{"compound": "In5AuNi2Pd2", "space_group": "No. 6", "method": "PET-OMat-S (machine-learned potential)", "B0 [GPa]": 94}
{"compound": "Sn2AuCu2Mn3", "space_group": "No. 6", "method": "MACE-MPA-0 (machine-learned potential)", "B0 [GPa]": 79}